DFT results

amorphous InGaZnO4, Ga atom (bonded to 5 O; 3.56 Å from the defect) at an O vacancy (charge +2; the missing O was bonded to 1 In, 1 Ga and 2 Zn; nearest metals Ga at 2.0 Å, Zn at 2.1 Å, Zn at 2.2 Å, In at 2.4 Å and Ga at 3.5 Å)
functional: r²SCAN
remark: such values missed their lab check; a learned potential made the glass
NQCC C_Q for Ga-71: -17.3 MHz
asymmetry η_Q of the quadrupole coupling tensor: 0.81